First-principles data

We ran r²SCAN with spin–orbit coupling + Boltzmann transport with a constant relaxation time on Heusler Ag2InY (relaxed using the r2SCAN functional) (remark: the same calculation in r2SCAN missed its lab check on Hall coefficients for a constant mean free path; the mean Hall coefficient's sign depends on the scattering that is assumed) and found that its ordinary Hall coefficient R_0 in the weak-field limit at 295 K (negative for electron-like carriers) is -0.855 ×10⁻¹⁰ m³/C.
We ran r²SCAN with spin–orbit coupling + Boltzmann transport with a constant relaxation time on Ga (Cmcm) (relaxed using the r2SCAN functional, a the shortest axis and b the longest) (remark: the same calculation in r2SCAN missed its lab check on Hall coefficients for a constant mean free path; the lattice has imaginary phonons at 295 K in one or more functionals; the mean Hall coefficient's sign depends on the scattering that is assumed) and found that its ordinary Hall effect (OHE) coefficient in a weak a-axis magnetic field at 295 K (negative for electrons) is 0.053 ×10⁻¹⁰ m³/C, its ordinary R_H (B ∥ b, B → 0, 295 K) is 0.257 ×10⁻¹⁰ m³/C, its weak-field ordinary Hall constant at 295 K for a c-axis field (positive if hole-like) is 0.080 ×10⁻¹⁰ m³/C and its direction-averaged ordinary low-field Hall coefficient R_H at 295 K (negative for electrons) is 0.130 ×10⁻¹⁰ m³/C.
We ran r²SCAN + Boltzmann transport with a constant relaxation time on Cu4NaSb2 (R-3m) (relaxed using the r2SCAN functional) (remark: this method missed its lab check on Hall coefficients for a constant mean free path; the mean Hall coefficient's sign depends on the scattering that is assumed; so anisotropic that a polycrystal's value can lie far from the mean; numerically unsure, as it hardly conducts in one direction) and found that its ordinary Hall effect (OHE) coefficient in a weak a-axis magnetic field at 295 K (negative for electrons) is -3.75 ×10⁻¹⁰ m³/C, its weak-field ordinary Hall constant at 295 K for a c-axis field (positive if hole-like) is 4.14 ×10⁻¹⁰ m³/C and its direction-averaged ordinary low-field Hall coefficient R_H at 295 K (negative for electrons) is -1.12 ×10⁻¹⁰ m³/C.
When Ca3Cu2Al7 (R-3m) (r2SCAN structure) is calculated with r²SCAN + Boltzmann transport with a constant mean free path (remark: this method missed its lab check; the bands' parts of the mean Hall coefficient nearly cancel, so unequal scattering could change even its sign), the ordinary Hall effect (OHE) coefficient in a weak a-axis magnetic field at 295 K (negative for electrons) is 1.34 ×10⁻¹⁰ m³/C, the weak-field ordinary Hall constant at 295 K for a c-axis field (positive if hole-like) is 2.23 ×10⁻¹⁰ m³/C and the direction-averaged ordinary low-field Hall coefficient R_H at 295 K (negative for electrons) is 1.64 ×10⁻¹⁰ m³/C.
When CdMo6S8 (R-3) (relaxed using the r2SCAN functional) is calculated with PBEsol + Boltzmann transport with a constant mean free path (remark: the same calculation in r2SCAN missed its lab check), the ordinary Hall effect (OHE) coefficient in a weak a-axis magnetic field at 295 K (negative for electrons) is 1.87 ×10⁻¹⁰ m³/C, the weak-field ordinary Hall constant at 295 K for a c-axis field (positive if hole-like) is -6.45 ×10⁻¹⁰ m³/C and the direction-averaged ordinary low-field Hall coefficient R_H at 295 K (negative for electrons) is -0.907 ×10⁻¹⁰ m³/C.
We ran HSE06 + Boltzmann transport with a constant relaxation time on Ga3Pd5 (Pbam) (after r2SCAN structural relaxation, unit cell with c < a < b) (remark: the same calculation in r2SCAN missed its lab check on Hall coefficients for a constant mean free path; a component's sign depends on the scattering that is assumed) and found that its ordinary Hall effect (OHE) coefficient in a weak a-axis magnetic field at 295 K (negative for electrons) is -0.067 ×10⁻¹⁰ m³/C, its ordinary R_H (B ∥ b, B → 0, 295 K) is 1.17 ×10⁻¹⁰ m³/C, its weak-field ordinary Hall constant at 295 K for a c-axis field (positive if hole-like) is -1.55 ×10⁻¹⁰ m³/C and its direction-averaged ordinary low-field Hall coefficient R_H at 295 K (negative for electrons) is -0.151 ×10⁻¹⁰ m³/C.
When HgPPd5 (P4/mmm) (relaxed using the r2SCAN functional) is calculated with LAK + Boltzmann transport with a constant relaxation time (remark: the same calculation in r2SCAN missed its lab check on Hall coefficients for a constant mean free path; the mean Hall coefficient's sign depends on the scattering that is assumed), the ordinary Hall effect (OHE) coefficient in a weak a-axis magnetic field at 295 K (negative for electrons) is 0.460 ×10⁻¹⁰ m³/C, the weak-field ordinary Hall constant at 295 K for a c-axis field (positive if hole-like) is -0.910 ×10⁻¹⁰ m³/C and the direction-averaged ordinary low-field Hall coefficient R_H at 295 K (negative for electrons) is 0.003 ×10⁻¹⁰ m³/C.
We ran PBEsol + Boltzmann transport with a constant mean free path on A15 AlMo3 (relaxed using the r2SCAN functional) (remark: the same calculation in r2SCAN missed its lab check; the mean Hall coefficient's sign depends on the scattering that is assumed) and found that its ordinary Hall coefficient R_0 in the weak-field limit at 295 K (negative for electron-like carriers) is -1.49 ×10⁻¹⁰ m³/C.
When LaPd2Ga3 (P6/mmm) (r2SCAN structure) is calculated with HSE06 + Boltzmann transport with a constant relaxation time (remark: the same calculation in r2SCAN missed its lab check on Hall coefficients for a constant mean free path), the ordinary Hall effect (OHE) coefficient in a weak a-axis magnetic field at 295 K (negative for electrons) is 1.30 ×10⁻¹⁰ m³/C, the weak-field ordinary Hall constant at 295 K for a c-axis field (positive if hole-like) is 0.524 ×10⁻¹⁰ m³/C and the direction-averaged ordinary low-field Hall coefficient R_H at 295 K (negative for electrons) is 1.04 ×10⁻¹⁰ m³/C.
We ran HSE06 + Boltzmann transport with a constant mean free path on MoZn7 (Fm-3m) (relaxed using the r2SCAN functional) (remark: the same calculation in r2SCAN missed its lab check) and found that its ordinary Hall coefficient R_0 in the weak-field limit at 295 K (negative for electron-like carriers) is -2.57 ×10⁻¹⁰ m³/C.
When Au5InK3 (Imma) (relaxed using the r2SCAN functional, a the shortest axis and b the longest) is calculated with r²SCAN with spin–orbit coupling + Boltzmann transport with a constant relaxation time (remark: the same calculation in r2SCAN missed its lab check on Hall coefficients for a constant mean free path), the ordinary Hall effect (OHE) coefficient in a weak a-axis magnetic field at 295 K (negative for electrons) is -16.1 ×10⁻¹⁰ m³/C, the ordinary R_H (B ∥ b, B → 0, 295 K) is -11.7 ×10⁻¹⁰ m³/C, the weak-field ordinary Hall constant at 295 K for a c-axis field (positive if hole-like) is -2.61 ×10⁻¹⁰ m³/C and the direction-averaged ordinary low-field Hall coefficient R_H at 295 K (negative for electrons) is -10.1 ×10⁻¹⁰ m³/C.
When MoPt2 (Immm) (structure optimized with r2SCAN, axes chosen so that c > b > a) is calculated with LAK + Boltzmann transport with a constant relaxation time (remark: the same calculation in r2SCAN missed its lab check on Hall coefficients for a constant mean free path; the lattice has imaginary phonons at 295 K in one or more functionals; so anisotropic that a polycrystal's value can lie far from the mean), the ordinary Hall effect (OHE) coefficient in a weak a-axis magnetic field at 295 K (negative for electrons) is 4.11 ×10⁻¹⁰ m³/C, the ordinary R_H (B ∥ b, B → 0, 295 K) is 0.849 ×10⁻¹⁰ m³/C, the weak-field ordinary Hall constant at 295 K for a c-axis field (positive if hole-like) is 1.80 ×10⁻¹⁰ m³/C and the direction-averaged ordinary low-field Hall coefficient R_H at 295 K (negative for electrons) is 2.25 ×10⁻¹⁰ m³/C.
We ran HSE06 + Boltzmann transport with a constant mean free path on GeNiY (Pnma) (r2SCAN-relaxed structure, b < a < c) (remark: the same calculation in r2SCAN missed its lab check) and found that its ordinary Hall effect (OHE) coefficient in a weak a-axis magnetic field at 295 K (negative for electrons) is 4.41 ×10⁻¹⁰ m³/C, its ordinary R_H (B ∥ b, B → 0, 295 K) is -0.199 ×10⁻¹⁰ m³/C, its weak-field ordinary Hall constant at 295 K for a c-axis field (positive if hole-like) is 3.08 ×10⁻¹⁰ m³/C and its direction-averaged ordinary low-field Hall coefficient R_H at 295 K (negative for electrons) is 2.43 ×10⁻¹⁰ m³/C.
We ran LAK + Boltzmann transport with a constant mean free path on ScIrGe (Pnma) (r2SCAN structure, axes b < a < c) (remark: the same calculation in r2SCAN missed its lab check; the mean Hall coefficient's sign depends on the scattering that is assumed) and found that its ordinary Hall effect (OHE) coefficient in a weak a-axis magnetic field at 295 K (negative for electrons) is 16.4 ×10⁻¹⁰ m³/C, its ordinary R_H (B ∥ b, B → 0, 295 K) is 0.050 ×10⁻¹⁰ m³/C, its weak-field ordinary Hall constant at 295 K for a c-axis field (positive if hole-like) is -26.7 ×10⁻¹⁰ m³/C and its direction-averaged ordinary low-field Hall coefficient R_H at 295 K (negative for electrons) is -3.40 ×10⁻¹⁰ m³/C.
We ran PBEsol + Boltzmann transport with a constant mean free path on YPdSi (Pmmn) (r2SCAN structure, axes a < c < b) (remark: the same calculation in r2SCAN missed its lab check; a component's sign depends on the scattering that is assumed; so anisotropic that a polycrystal's value can lie far from the mean) and found that its ordinary Hall effect (OHE) coefficient in a weak a-axis magnetic field at 295 K (negative for electrons) is -1.66 ×10⁻¹⁰ m³/C, its ordinary R_H (B ∥ b, B → 0, 295 K) is 9.90 ×10⁻¹⁰ m³/C, its weak-field ordinary Hall constant at 295 K for a c-axis field (positive if hole-like) is 4.02 ×10⁻¹⁰ m³/C and its direction-averaged ordinary low-field Hall coefficient R_H at 295 K (negative for electrons) is 4.08 ×10⁻¹⁰ m³/C.
When CaCu5-type LaCu5 (P6/mmm) (r2SCAN structure) is calculated with HSE06 + Boltzmann transport with a constant mean free path (remark: the same calculation in r2SCAN missed its lab check; a component's sign depends on the scattering that is assumed; so anisotropic that a polycrystal's value can lie far from the mean), the ordinary Hall effect (OHE) coefficient in a weak a-axis magnetic field at 295 K (negative for electrons) is -0.307 ×10⁻¹⁰ m³/C, the weak-field ordinary Hall constant at 295 K for a c-axis field (positive if hole-like) is -7.82 ×10⁻¹⁰ m³/C and the direction-averaged ordinary low-field Hall coefficient R_H at 295 K (negative for electrons) is -2.81 ×10⁻¹⁰ m³/C.
We ran PBEsol + Boltzmann transport with a constant relaxation time on In2LiPt (Fm-3m) (relaxed using the r2SCAN functional) (remark: the same calculation in r2SCAN missed its lab check on Hall coefficients for a constant mean free path) and found that its ordinary Hall coefficient R_0 in the weak-field limit at 295 K (negative for electron-like carriers) is 1.81 ×10⁻¹⁰ m³/C.
When Th3P4-type La3Se4 (relaxed using the r2SCAN functional) is calculated with PBEsol + Boltzmann transport with a constant mean free path (remark: the same calculation in r2SCAN missed its lab check; without dispersion, so weakly bound layers or chains may lie too far apart), the ordinary Hall coefficient R_0 in the weak-field limit at 295 K (negative for electron-like carriers) is -9.79 ×10⁻¹⁰ m³/C.
When LuNi (Pnma) (r2SCAN structure, axes b < c < a) is calculated with LAK + Boltzmann transport with a constant relaxation time (remark: the same calculation in r2SCAN missed its lab check on Hall coefficients for a constant mean free path; a component's sign depends on the scattering that is assumed; so anisotropic that a polycrystal's value can lie far from the mean), the ordinary Hall effect (OHE) coefficient in a weak a-axis magnetic field at 295 K (negative for electrons) is 1.52 ×10⁻¹⁰ m³/C, the ordinary R_H (B ∥ b, B → 0, 295 K) is -0.592 ×10⁻¹⁰ m³/C, the weak-field ordinary Hall constant at 295 K for a c-axis field (positive if hole-like) is 1.91 ×10⁻¹⁰ m³/C and the direction-averaged ordinary low-field Hall coefficient R_H at 295 K (negative for electrons) is 0.946 ×10⁻¹⁰ m³/C.
We ran PBEsol + Boltzmann transport with electron-phonon scattering on Rh2As (Fm-3m) (remark: the same calculation in r2SCAN missed its lab check on Hall coefficients for a constant mean free path) and found that its ordinary Hall coefficient R_0 in the weak-field limit at 295 K (negative for electron-like carriers) is 2.78 ×10⁻¹⁰ m³/C and its 295 K carrier Hall mobility (phonon scattering only) is 64 cm² V⁻¹ s⁻¹.
We ran PBEsol + Boltzmann transport with a constant mean free path on Pb4Pt (P4/nbm) (relaxed using the r2SCAN functional) (remark: the same calculation in r2SCAN missed its lab check; the mean Hall coefficient's sign depends on the scattering that is assumed) and found that its ordinary Hall effect (OHE) coefficient in a weak a-axis magnetic field at 295 K (negative for electrons) is -2.36 ×10⁻¹⁰ m³/C, its weak-field ordinary Hall constant at 295 K for a c-axis field (positive if hole-like) is -5.15 ×10⁻¹⁰ m³/C and its direction-averaged ordinary low-field Hall coefficient R_H at 295 K (negative for electrons) is -3.29 ×10⁻¹⁰ m³/C.
We ran LAK + Boltzmann transport with a constant relaxation time on L12 LaPd3 (relaxed using the r2SCAN functional) (remark: the same calculation in r2SCAN missed its lab check on Hall coefficients for a constant mean free path) and found that its ordinary Hall coefficient R_0 in the weak-field limit at 295 K (negative for electron-like carriers) is 0.925 ×10⁻¹⁰ m³/C.
We ran LAK + Boltzmann transport with a constant mean free path on BiPb3Pt (P4_2/mnm) (relaxed using the r2SCAN functional) (remark: the same calculation in r2SCAN missed its lab check; without dispersion, so weakly bound layers or chains may lie too far apart; the mean Hall coefficient's sign depends on the scattering that is assumed) and found that its ordinary Hall effect (OHE) coefficient in a weak a-axis magnetic field at 295 K (negative for electrons) is 0.450 ×10⁻¹⁰ m³/C, its weak-field ordinary Hall constant at 295 K for a c-axis field (positive if hole-like) is -1.14 ×10⁻¹⁰ m³/C and its direction-averaged ordinary low-field Hall coefficient R_H at 295 K (negative for electrons) is -0.080 ×10⁻¹⁰ m³/C.
When fluorite-type Al2Pt (relaxed using the r2SCAN functional) is calculated with PBEsol + Boltzmann transport with a constant mean free path (remark: the same calculation in r2SCAN missed its lab check), the ordinary Hall coefficient R_0 in the weak-field limit at 295 K (negative for electron-like carriers) is 0.511 ×10⁻¹⁰ m³/C.
We ran r²SCAN + Boltzmann transport with a constant mean free path on L10 PtZn (P4/mmm) (relaxed using the r2SCAN functional) (remark: this method missed its lab check) and found that its ordinary Hall effect (OHE) coefficient in a weak a-axis magnetic field at 295 K (negative for electrons) is -0.125 ×10⁻¹⁰ m³/C, its weak-field ordinary Hall constant at 295 K for a c-axis field (positive if hole-like) is 3.75 ×10⁻¹⁰ m³/C and its direction-averaged ordinary low-field Hall coefficient R_H at 295 K (negative for electrons) is 1.17 ×10⁻¹⁰ m³/C.
We ran LAK + Boltzmann transport with a constant relaxation time on Ni2P2Sr (I4/mmm) (relaxed using the r2SCAN functional) (remark: the same calculation in r2SCAN missed its lab check on Hall coefficients for a constant mean free path; a component's sign depends on the scattering that is assumed; so anisotropic that a polycrystal's value can lie far from the mean) and found that its ordinary Hall effect (OHE) coefficient in a weak a-axis magnetic field at 295 K (negative for electrons) is 0.766 ×10⁻¹⁰ m³/C, its weak-field ordinary Hall constant at 295 K for a c-axis field (positive if hole-like) is -0.500 ×10⁻¹⁰ m³/C and its direction-averaged ordinary low-field Hall coefficient R_H at 295 K (negative for electrons) is 0.344 ×10⁻¹⁰ m³/C.
When YGe3 (Cmcm) (r2SCAN structure, axes c < a < b) is calculated with HSE06 + Boltzmann transport with a constant mean free path (remark: the same calculation in r2SCAN missed its lab check; so anisotropic that a polycrystal's value can lie far from the mean), the ordinary Hall effect (OHE) coefficient in a weak a-axis magnetic field at 295 K (negative for electrons) is -2.73 ×10⁻¹⁰ m³/C, the ordinary R_H (B ∥ b, B → 0, 295 K) is 3.06 ×10⁻¹⁰ m³/C, the weak-field ordinary Hall constant at 295 K for a c-axis field (positive if hole-like) is 0.730 ×10⁻¹⁰ m³/C and the direction-averaged ordinary low-field Hall coefficient R_H at 295 K (negative for electrons) is 0.352 ×10⁻¹⁰ m³/C.
We ran PBEsol + Boltzmann transport with a constant mean free path on B32 InLi (relaxed using the r2SCAN functional) (remark: the same calculation in r2SCAN missed its lab check; the lattice has imaginary phonons at 295 K in one or more functionals; the mean Hall coefficient's sign depends on the scattering that is assumed) and found that its ordinary Hall coefficient R_0 in the weak-field limit at 295 K (negative for electron-like carriers) is -6.41 ×10⁻¹⁰ m³/C.
When AgLaMg (P-62m) (relaxed using the r2SCAN functional) is calculated with HSE06 + Boltzmann transport with a constant mean free path (remark: the same calculation in r2SCAN missed its lab check), the ordinary Hall effect (OHE) coefficient in a weak a-axis magnetic field at 295 K (negative for electrons) is 0.466 ×10⁻¹⁰ m³/C, the weak-field ordinary Hall constant at 295 K for a c-axis field (positive if hole-like) is 7.53 ×10⁻¹⁰ m³/C and the direction-averaged ordinary low-field Hall coefficient R_H at 295 K (negative for electrons) is 2.82 ×10⁻¹⁰ m³/C.
We ran PBEsol + Boltzmann transport with a constant relaxation time on BiLa2N (P4/nmm) (relaxed using the r2SCAN functional) (remark: the same calculation in r2SCAN missed its lab check on Hall coefficients for a constant mean free path; without dispersion, so weakly bound layers or chains may lie too far apart; it has a gap, or nearly one, in some functional, so may be no metal) and found that its ordinary Hall effect (OHE) coefficient in a weak a-axis magnetic field at 295 K (negative for electrons) is 62.0 ×10⁻¹⁰ m³/C, its weak-field ordinary Hall constant at 295 K for a c-axis field (positive if hole-like) is -290 ×10⁻¹⁰ m³/C and its direction-averaged ordinary low-field Hall coefficient R_H at 295 K (negative for electrons) is -55.2 ×10⁻¹⁰ m³/C.
When Ba2NaO (Cmme) (relaxed using the r2SCAN functional, a the shortest axis and b the longest) is calculated with r²SCAN + Boltzmann transport with a constant mean free path (remark: this method missed its lab check; without dispersion, so weakly bound layers or chains may lie too far apart; the bands' parts of the mean Hall coefficient nearly cancel, so unequal scattering could change even its sign), the ordinary Hall effect (OHE) coefficient in a weak a-axis magnetic field at 295 K (negative for electrons) is 5.77 ×10⁻¹⁰ m³/C, the ordinary R_H (B ∥ b, B → 0, 295 K) is -5.98 ×10⁻¹⁰ m³/C, the weak-field ordinary Hall constant at 295 K for a c-axis field (positive if hole-like) is -5.05 ×10⁻¹⁰ m³/C and the direction-averaged ordinary low-field Hall coefficient R_H at 295 K (negative for electrons) is -1.76 ×10⁻¹⁰ m³/C.
We ran PBEsol + Boltzmann transport with a constant mean free path on Al3Pd5 (Pbam) (after r2SCAN structural relaxation, unit cell with c < a < b) (remark: the same calculation in r2SCAN missed its lab check; a component's sign depends on the scattering that is assumed) and found that its ordinary Hall effect (OHE) coefficient in a weak a-axis magnetic field at 295 K (negative for electrons) is -2.52 ×10⁻¹⁰ m³/C, its ordinary R_H (B ∥ b, B → 0, 295 K) is -5.71 ×10⁻¹⁰ m³/C, its weak-field ordinary Hall constant at 295 K for a c-axis field (positive if hole-like) is -4.55 ×10⁻¹⁰ m³/C and its direction-averaged ordinary low-field Hall coefficient R_H at 295 K (negative for electrons) is -4.26 ×10⁻¹⁰ m³/C.